orthorhombic SnSiGe2O8 (space group Imm2) / DFT (PBEsol) / harmonic mean of the directional hole effective masses: 1.312 m0
Sc2InAlO6 (space group P-6m2), on the lattice of Sc2GaAlO6 / DFT (PBEsol) (remark: doubtful) / harmonic mean of the directional hole effective masses: 1.346 m0
forsterite (magnesium orthosilicate) (space group Pnma), P = 2.5 GPa / DFT (r2SCAN) / harmonic mean of the directional hole effective masses: 2.109 m0
trigonal Mo2S3Se (space group P3m1), ε_[0001] = -1%, uniaxial / GFN1-xTB (tight binding) (remark: doubtful: it relaxed to a cell whose proportions differ from the given one's by over 8%) / harmonic mean of the directional hole effective masses: 1.142 m0 / strain energy: 0.480 meV atom⁻¹ / uniaxial stress (tension positive): -0.841 GPa